First-principles data

At the r2SCAN meta-GGA level, a (01-15)-oriented La<sub>10</sub>O<sub>10</sub>TeSe<sub>4</sub> surface in P-3m1 shows an ionization potential of 3.66 eV.
At the r2SCAN meta-GGA level, a (100)-oriented LiSrCuGeSe<sub>4</sub> surface in I-4 shows an ionization potential of 5.30 eV.
According to r²SCAN+rVV10, a (102)-oriented Ac<sub>2</sub>MgHfTe<sub>6</sub> surface in P2<sub>1</sub>/c has an ionization potential of 4.54 eV.
At the r²SCAN+U level, a (110)-oriented Zn<sub>2</sub>VF<sub>6</sub> surface in P4<sub>2</sub>/mnm shows an ionization potential of 4.66 eV.
At the r2SCAN meta-GGA level, a (001)-oriented FeOCl-type TiOCl surface shows an ionization potential of 5.31 eV.
At the r2SCAN meta-GGA level, a (10-11)-oriented surface of black dioptase (CuSiO<sub>3</sub>) in R-3 shows an ionization potential of 6.56 eV.
At the r2SCAN meta-GGA level, a (11-20)-oriented CuTiSe<sub>2</sub> surface in R3m shows an ionization potential of 4.77 eV.
At the r2SCAN meta-GGA level, a (001)-oriented Na<sub>2</sub>CaP<sub>2</sub>O<sub>7</sub> surface in P-1 shows an ionization potential of 6.39 eV.
At the r2SCAN meta-GGA level, a (100)-oriented ZnSc<sub>2</sub>Se<sub>4</sub> surface in Fd-3m shows an ionization potential of 5.84 eV.
According to r2SCAN meta-GGA, a (100)-oriented Co<sub>4</sub>SnS<sub>8</sub> surface in F-43m (non-spin-polarized) has an ionization potential of 5.66 eV.
At the r2SCAN meta-GGA level, a (01-12)-oriented RaPb<sub>2</sub>TeSe<sub>2</sub> surface in P-3m1 shows an ionization potential of 4.49 eV.
At the r2SCAN meta-GGA level, a (100)-oriented BiBO<sub>3</sub> surface in P2<sub>1</sub>/c shows an ionization potential of 5.95 eV.
At the optB86b-vdW level, the (001) surface of LaBi in I4/mmm shows an ionization potential of 3.88 eV.
According to r2SCAN meta-GGA, a (001)-oriented CaCu<sub>2</sub>ZrO<sub>4</sub> surface in P2/c has an ionization potential of 4.57 eV.
At the r2SCAN meta-GGA level, a (100)-oriented Pb<sub>2</sub>AlNbO<sub>6</sub> surface in Fm-3m shows an ionization potential of 5.47 eV.
According to r2SCAN meta-GGA, a (001)-oriented KLiTh<sub>2</sub>O<sub>5</sub> surface in I4/mcm has an ionization potential of 2.94 eV.
According to r²SCAN+rVV10, a (100)-oriented AcSCl surface in Pnma has an ionization potential of 6.05 eV.
According to r2SCAN meta-GGA, a (001)-oriented Ca<sub>4</sub>Hf<sub>3</sub>O<sub>10</sub> surface in Pbca has an ionization potential of 4.88 eV.
At the r²SCAN+rVV10 level, a (0001)-oriented YInS<sub>2</sub> surface in P6<sub>3</sub>/mmc shows an ionization potential of 4.89 eV.
According to r2SCAN meta-GGA, a (30-1)-oriented surface of Sr<sub>5</sub>O<sub>4</sub>(O<sub>2</sub>) in C2/m has an ionization potential of 4.00 eV.
According to r2SCAN meta-GGA, a (100)-oriented In<sub>2</sub>GaN<sub>3</sub> surface in Pna2<sub>1</sub> has an ionization potential of 5.34 eV.
At the r2SCAN meta-GGA level, a (11-2)-oriented ordered Sc<sub>2</sub>Se<sub>0.5</sub>S<sub>2.5</sub> surface in C2/m shows an ionization potential of 5.77 eV.
According to r2SCAN meta-GGA, a (121)-oriented BaGdO<sub>2</sub>F surface in Imma has an ionization potential of 4.71 eV.
At the r²SCAN+rVV10 level, a (010)-oriented KTl<sub>3</sub>V<sub>2</sub>Sb<sub>2</sub>O<sub>12</sub> surface in Pm shows an ionization potential of 6.19 eV.